Cs2 F5 Lu1 (C2/m, No. 12) | r2SCAN with spin–orbit coupling | valence spin splitting 0.00 meV | valence spin splitting coefficient α 0.00 eV Å | conduction spin splitting 0.00 meV | conduction spin splitting coefficient α 0.00 eV Å